formula	symmetry	case	functional	result
In4BiSb3	I4mm	at 1 GPa	hybrid DFT (HSE06)	average volume per atom 28.5 A^3/atom
orthorhombic Au3Ag4	Immm	-	MACE-MPA-0 (machine-learned potential)	heat of formation -0.05 eV per atom